DFT results

compound	space group	functional	onset of strong absorption (10 per μm) [eV]	reflectance at 589 nm [%]	refractive index at 589 nm	extinction coefficient at 589 nm	refractive index at 193 nm	extinction coefficient at 193 nm	lab value
Hg4Pb2SSe5	P3m1	r²SCAN	1.644	29.62	3.157	0.814	1.777	1.711	-
Ge	P43212	mBJ	1.428	59.47	6.263	3.011	0.888	2.535	Ge (amorphous): refractive index 4 (long-wavelength limit)